- ZrTi2S5Se (Cm): rVV10 B_0 39 GPa
- ZnBe4S2Se3 (Imm2): DFT-HSE06 theoretical E_g^dir 3.371 eV
- GeSi7 (P-4m2), -4.5% [001] uniaxial strain, lateral dimensions fixed: Tersoff (force field) energy relative to the unstrained structure 18.85 meV/atom, uniaxial stress (tension positive) -6.720 GPa
- Zn2SeTe (P-4m2): DFT-r2SCAN isotropic average of the lattice thermal conductivity tensor at 300 K 12.96 W m⁻¹ K⁻¹, lattice thermal conductivity perpendicular to the c axis at 300 K 13.18 W m⁻¹ K⁻¹, κ_ph ∥ c at 300 K 12.50 W m⁻¹ K⁻¹, isotropic average of the lattice thermal conductivity tensor at 300 K in the absence of isotopic disorder 13.51 W m⁻¹ K⁻¹
- La2RhPd (Amm2): DFT-r2SCAN volume 24.5 Å3/atom
- Zr2VRh (P4/mmm): rSCAN (remark: doubtful: it includes the strain energy of another functional's geometry) formation energy -0.37 eV/atom
- LaSc3S4 (Pm-3m), +0.75% isotropic strain within the (001) plane: DFT-HSE06 theoretical E_g 0.00 eV
- PbZn3S4 (P-43m): DFT-r2SCAN (remark: without LO-TO splitting) highest phonon wavenumber at q = 0 (without LO–TO splitting) 308 cm^-1
- BeInAlTe3Se (P1): DFT-PBEsol formation energy -0.42 eV/atom
- SrGeNb2O8 (C2/m), -3% isotropic strain within the (001) plane: DFT-PBEsol theoretical E_g 3.83 eV
- Ba2Pb2P2O (I4/mmm): GAM (remark: doubtful: the gap is so narrow that the bands may be crossed or inverted) theoretical E_g 0.12 eV
- BaCaZnSe3 (Cmcm): DFT (LDA) formation energy -1.69 eV/atom
- GeSiCSn (P-4m2): DFT-PBEsol mean density of states in a window of roughly ±0.2 eV centred on E_F 0.240 states/eV per atom
- PbSi5C6 (P-4m2): DFT-PBEsol c33 329.0 GPa, c44 175.3 GPa, ν_VRH 0.201, polycrystalline longitudinal elastic wave velocity v_l 8.794 km/s, S-wave velocity of the polycrystalline material 5.381 km/s, Θ_D (elastic) 785.7 K
- InGaP2 (R3m), with the lattice vectors of InGaAs2: PET-OMat-S (machine-learned potential) lowest ω_opt(Γ) (< 0 if imaginary) 50.99 cm^-1
- ZrTaGa4Al6 (I-42m): DFT-HSE06 (remark: doubtful) TaGa2Al3–ZrGa2Al3 mixing energy (P-4m2 endmembers as reference) 5.156 meV/atom